DFT results

Crystal  Space group  System  Functional  Remark  Ionization potential [eV]
FLaO3Se  P21/m, no. 11  (010)-oriented surface, film thickness 11.1 Å  PBEsol  doubtful: the cells may differ in a second way, such as a distortion that only some of them made, so their differences needn't come from the stated change  6.49
gallium arsenate  C2221, no. 20  (110)-oriented surface, film thickness 10.0 Å  PBEsol  -  8.09
Cs2H2S4Th  P-1, no. 2  (110)-oriented surface, film thickness 9.8 Å  PBEsol  -  4.63
CsRbTe3  Cmc21  (110) surface, 20.5 Å film  TASK  -  3.93
AuCsSe3  C2/c, no. 15  (001)-oriented surface, film thickness 10.6 Å  r²SCAN  -  5.18
AuC2Li  P-6m2, no. 187  (11-20)-oriented surface, film thickness 13.1 Å  PBEsol  -  5.94
Ca3N3Ta  Cmcm, no. 63  (001)-oriented surface, film thickness 7.6 Å  PBEsol  -  3.20
Ba2PdSe  R-3m  (11-20) surface, 9.1 Å film  HSE06  -  3.29